r²SCAN predicts that amorphous Fe0.68B0.17Ti0.15 (remark: a learned potential made the glass; the density missed its lab check) has a modulus of elasticity of 134.124 GPa, a mean coordination by solid-angle shells of 12.235 and a mean bond length by solid-angle shells of 2.533 Å.
HSE06+SOC gives hole carriers in ZnH2C4O4 (C2/c) a maximum PF/τ at 600 K of 17 ×10¹⁰ W/(m K² s) and a maximum PF/τ at 900 K of 18 ×10¹⁰ W/(m K² s).